| Formula | Case | Functional | Remark | net reaction energy per atom removed [eV] |
|---|---|---|---|---|
| α-AlF3(01-12) at its sixfold site | reaction Al* + 3 F* + HCl(g) → Al vacancy + AlF2Cl(g) + HF(g) at a top Al atom (originally bonded to 6 F), 1.92 nm² cell | rev-vdW-DF2//r2SCAN+rVV10 | r2SCAN+rVV10 missed its lab check on which materials etch | 5.05 |